DFT (LDA) predicts that a neutral Ni vacancy in NiPtF6 (space group R-3) (32-atom cell) has a cell spin magnetic moment of 7.985 μB and a largest on-site spin moment of 1.615 μB. DFT-PBE gives a neutral aluminum monovacancy in AlAs₂In₂Sb (space group I4̄m2) (under -3% of biaxial strain in the (001) plane (on the ordered crystal's own axes), 30-atom cell) (remark: doubtful) a cell spin magnetic moment of 0.000 μB and a largest on-site spin moment of 0.000 μB. PBEsol+D3 gives a substitutional zinc impurity at the indium site in a sheet of ordered In₀.₅Ga₀.₅Se (1 in 8) (remark: doubtful: the moment doesn't fit the electron count, so bands are partly filled on this k-mesh) a cell spin magnetic moment of 0.593 μB and a largest on-site spin moment of 0.103 μB. DFT (LDA) gives a neutral germanium monovacancy (site 1 of 2) in ordered Ge₀.₇₅Si₀.₂₅O₂ (space group P2/m) (48-atom cell) (remark: doubtful: the moment doesn't fit the electron count, so bands are partly filled on this k-mesh) a cell spin magnetic moment of 2.931 μB and a largest on-site spin moment of 0.347 μB. DFT-PBEsol gives a substitutional magnesium impurity at the bismuth site (site 2 of 2) in a sheet of Bi₂InS₂SbTe₄ (1 in 4) (remark: doubtful: the moment doesn't fit the electron count, so bands are partly filled on this k-mesh) a cell spin magnetic moment of 0.739 μB and a largest on-site spin moment of 0.069 μB. DFT-HSE06 gives a substitutional indium impurity at the magnesium site in CoGeMgO₄ (space group Imma) (1 in 4) (remark: doubtful) a cell spin magnetic moment of 0.000 μB and a largest on-site spin moment of 2.492 μB. DFT-PBE gives the neutral fluorine self-interstitial in rutile F₂Zn (space group P4₂/mnm) (24-atom cell) a cell spin magnetic moment of 1 μB and a largest on-site spin moment of 0.435 μB. DFT-PBEsol predicts that a substitutional aluminum impurity at the silicon site in Mg₂O₆SiSn (space group R3) (1 in 7) has a cell spin magnetic moment of 0.979 μB and a largest on-site spin moment of 0.043 μB. PBEsol+D3(BJ) predicts that a neutral lithium monovacancy (next to 8 Li) in cubic Li₃Sb (32-atom cell) (remark: doubtful) has a cell spin magnetic moment of 0.000 μB and a largest on-site spin moment of 0.000 μB. DFT-PBE gives a substitutional sulfur impurity at the bromine site in vacancy-ordered double perovskite Br₆K₂Pt (space group Fm3̄m) (1 in 24) a cell spin magnetic moment of 1 μB and a largest on-site spin moment of 0.790 μB. LAK gives neutral interstitial copper in Ba₂O₆SnZr (space group I4/m) (30-atom cell) (remark: doubtful: the moment doesn't fit the electron count, so bands are partly filled on this k-mesh) a cell spin magnetic moment of 0.556 μB and a largest on-site spin moment of 0.146 μB. DFT-PBE gives a neutral N vacancy in wurtzite GaN (space group P63mc) (36-atom cell) (remark: doubtful) a cell spin magnetic moment of 0.479 μB and a largest on-site spin moment of 0.040 μB. DFT-PBEsol gives a substitutional gallium impurity at the cadmium site (site 3 of 6) in Cd₆Se₅Te (space group P3m1) (1 in 18) (remark: doubtful: the moment doesn't fit the electron count, so bands are partly filled on this k-mesh) a cell spin magnetic moment of 0.556 μB and a largest on-site spin moment of 0.113 μB. PBE+D3(BJ) predicts that a neutral P vacancy in AlBNP (space group P-6m2) (under +1.5% of biaxial strain in the (0001) plane (on the ordered crystal's own axes), 48-atom cell) has a cell spin magnetic moment of 1 μB and a largest on-site spin moment of 0.303 μB. DFT-PBEsol predicts that a substitutional cadmium impurity at the aluminum site (site 2 of 2) in Al₄InN₆Sc (space group Cm) (1 in 12) has a cell spin magnetic moment of 1 μB and a largest on-site spin moment of 0.246 μB. WC gives a neutral aluminum monovacancy (site 4 of 4) in Al₂InN₃ (space group P3m1) (48-atom cell) (remark: doubtful: the moment doesn't fit the electron count, so bands are partly filled on this k-mesh) a cell spin magnetic moment of 2.083 μB and a largest on-site spin moment of 0.210 μB. DFT-PBE gives a neutral niobium monovacancy in KNbO₃ (space group Pm) (30-atom cell) (remark: doubtful) a cell spin magnetic moment of 1 μB. DFT-r2SCAN gives a substitutional fluorine impurity at the oxygen site (next to 1 In) in Ba₃In₂O₆ (space group I4/mmm) (16.7% F) (remark: doubtful: the moment doesn't fit the electron count, so bands are partly filled on this k-mesh) a cell spin magnetic moment of 0.665 μB and a largest on-site spin moment of 0.124 μB. HSE03 gives a substitutional antimony impurity at the sulfur site (next to 1 Mg and 3 Zn) in Mg₂S₃SeZn₂ (space group P3m1) (under +1.6% of biaxial strain in the (0001) plane (on the ordered crystal's own axes), 16.7% Sb) (remark: doubtful) a cell spin magnetic moment of 0.000 μB and a largest on-site spin moment of 0.000 μB. revPBE gives a substitutional titanium impurity at the gallium site in GaInS₃ (space group Cm) (16.7% Ti) a cell spin magnetic moment of 1 μB and a largest on-site spin moment of 0.825 μB. DFT-HSE06 gives a neutral indium monovacancy (site 5 of 7) in ordered In₀.₈₇₅Ga₀.₁₂₅N (space group P3m1) (48-atom cell) a cell spin magnetic moment of 3 μB and a largest on-site spin moment of 0.543 μB. DFT-PBE predicts that the neutral aluminum self-interstitial in Al₃As₅Ga₃Sb (space group P3m1) (36-atom cell) (remark: doubtful) has a cell spin magnetic moment of 0.191 μB and a largest on-site spin moment of 0.007 μB. PBE+D3 gives Si substituting for N in BN (space group F-43m) (1 in 27) (remark: doubtful: the moment doesn't fit the electron count, so bands are partly filled on this k-mesh) a cell spin magnetic moment of 0.775 μB and a largest on-site spin moment of 0.159 μB. DFT-PBEsol gives a neutral germanium monovacancy (site 1 of 2) in α-Ge₃N₄ (28-atom cell) a cell spin magnetic moment of 1.986 μB and a largest on-site spin moment of 0.556 μB.